crystal; case; method; remark; ¹⁷O C_Q [MHz]
amorphous oxide with a metal composition of In:Ga:Zn = 2:3:1; O atom (bonded to 2 Ga and 1 Zn at 1.83 to 2.09 Å), defect-free, melt-quenched sample 7; HSE06 on r2SCAN geometries; "such values missed their lab check; a learned potential made the glass"; 5.29